First-principles data

With hybrid DFT (HSE06), we obtain for the titanium-carbon pair (Ti_Si–C_i) in 4H-silicon carbide (space group P6_3mc, #186) (4H polytype, charge +1, spin 1/2, on the quasi-cubic site of Si, about Cs symmetry, nucleus: Ti with 6 C at 1.98 to 2.59 Å, part of the defect, 2.31 Å from the atom with the most spin) (remark: not checked against measurements; this charge is never the stable one) a ⁴⁷Ti quadrupolar coupling constant of 55.7 MHz and a quadrupole asymmetry parameter of 0.67.
Calculations on Cr on Ti's site in tetragonal SrTiO3 (space group I4/mcm) (charge -1, spin 3/2, about C1 symmetry, nucleus: Ti with 6 O at 1.91 to 2.02 Å, 3.88 Å from the atom with the most spin, mean of 3 alike) with DD-PBE0 on HSE06 geometries (remark: not checked against measurements; some of the distortion may be the host's own; its structure isn't quite that of the measured centre) yield a ⁴⁷Ti quadrupolar coupling constant of -6.54 MHz.
With r2SCAN on HSE06 geometries, we obtain for F on O's site next to Ti on Hf's site in HfZrO4 (space group Pc) (polar orthorhombic phase, Hf and Zr in alternate (001) planes, charge -1, spin 1, on the O site with 2 Hf and 1 Zr at a mean 2.11 Å, about C1 symmetry, nucleus: Ti with 6 O at 2.16 to 2.40 Å and 1 F at 2.19 Å, part of the defect and with the most spin) (remark: not checked against measurements) a ⁴⁷Ti quadrupolar coupling constant of -22.7 MHz.
With DD-PBE0 on HSE06 geometries, we obtain for a chromium substitutional on titanium in anatase titania (space group I4_1/amd, #141) (charge +2, spin 1, about Cs symmetry, nucleus: Ti with 6 O at 1.86 to 2.02 Å, 3.0 Å from the atom with the most spin, mean of 2 alike) (remark: not checked against measurements; a lower, rearranged state exists; the ground state is unsure) a ⁴⁷Ti quadrupolar coupling constant of 12.1 MHz.
With r2SCAN on HSE06 geometries, we obtain for the barium-titanium pair (Ba_Hf–Ti_Hf) in monoclinic hafnia (space group P2_1/c, #14) (charge -1, spin 1/2, about C1 symmetry, nucleus: Ti with 6 O at 1.85 to 2.18 Å, part of the defect, 2.97 Å from the atom with the most spin) (remark: not checked against measurements; this charge is never the stable one) a ⁴⁷Ti quadrupolar coupling constant of -28.7 MHz.
With DD-PBE0 on HSE06 geometries, we obtain for the beryllium-titanium pair (Be_Ga–Ti_Ga) in β-gallium(III) oxide (space group C2/m, #12) (charge +1, spin 1/2, on the Ga site with 4 O at a mean 1.84 Å and the Ga site with 6 O at a mean 2.00 Å, about Cs symmetry, nucleus: Ti with 6 O at 1.87 to 2.10 Å, part of the defect, 3.51 Å from the atom with the most spin) (remark: not checked against measurements) a ⁴⁷Ti quadrupolar coupling constant of 21.1 MHz.
Calculations on the titanium-vacancy pair (Ti_Zr–v_O) in monoclinic zirconium dioxide (charge +1, spin 1/2, on the O site with 3 Zr at a mean 2.09 Å, about C1 symmetry, nucleus: Ti with 6 O at 1.95 to 2.33 Å, part of the defect and with the most spin) with hybrid DFT (HSE06) (remark: not checked against measurements) yield a ⁴⁷Ti quadrupolar coupling constant of -39.5 MHz and a quadrupole asymmetry parameter of 0.69.
Calculations on the lithium-titanium pair (Li_Al–Ti_Al) in wurtzite aluminum nitride (space group P6_3mc, #186) (charge -2, spin 1/2, about Cs symmetry, nucleus: Ti with 4 N at 1.86 to 2.16 Å, part of the defect and with the most spin) with DD-PBE0 on HSE06 geometries (remark: not checked against measurements) yield a ⁴⁷Ti quadrupolar coupling constant of 26.1 MHz.
Calculations on Si on N's site next to Ti on Si's site in β-Si3N4 (space group P63/m) (charge +2, spin 3/2, on the N site with 3 Si at a mean 1.74 Å, about Cs symmetry, nucleus: Ti with 5 N at 2.34 to 2.75 Å and 3 Si at 2.56 to 2.66 Å, part of the defect and with the most spin) with DD-PBE0 on HSE06 geometries (remark: not checked against measurements; the ground state is unsure) yield a ⁴⁷Ti quadrupolar coupling constant of -26.2 MHz.